Calculations on Hg on the Ga site (Hg_Ga) in beta-Ga₂O₃ (-1 charge state, on the gallium site with 6 oxygen neighbors between 1.94 and 2.07 Å) with r²SCAN yield a Bader charge on a single Ga atom at 3.3 Å from the defect centre, the lower of 2 distinct values there of 1.90 e, an average Bader charge of 2 Ga atoms 3.3 Å from the defect center (higher-valued of 2 types at that distance) of 2.00 e and a Bader charge on a single Ga atom at 3.4 Å from the defect centre of 1.91 e.